Simulation summary

compound & space group & case & method & remark & result \\
\hline
In2Ga2Al3Sb7 & P1 & neutral In vacancy (site 1 of 2), 28-atom cell & r2SCAN+D3(BJ)-ATM & doubtful: the moment doesn't fit the electron count, so bands are partly filled on this k-mesh & net spin moment of the cell 0.509 μB; largest spin moment on one atom 0.192 μB \\
GaAl5As6 & Pmm2 & - & DFT-PBEsol & - & lattice constant a 4.019 Å; lattice constant b 12.06 Å; lattice constant c 5.669 Å \\